DFT-PBE run on Hg-Cd compound Hg2Cd (space group No. 139) finished: density of states within about 0.2 eV of the Fermi level = 0.308 states/eV per atom, mean Fermi velocity = 10.82 10⁵ m/s